DFT results

Task: estimate the vdW-DF2 result for the (100) surface of MnPd10 (C2/m) (13.4 Å film).
Answer: DOS within ~0.2 eV of E_F 1.564 states/eV per atom, spin polarisation in the vicinity of the Fermi level 2.25 % and maximum local spin moment 3.798 μB